DFT results

crystal, symmetry, case, theory, result
ordered AgBe3Ga0.5Al0.5O5, P-3m1, -, HSE06 hybrid DFT, calculated direct band gap 3.85 eV
Ca7Pb6La2Ge6Si3O34, P-6, temperature: 300, r2SCAN meta-GGA, κ_L along c at 300 K (r2SCAN-BTE) 1.25 W m⁻¹ K⁻¹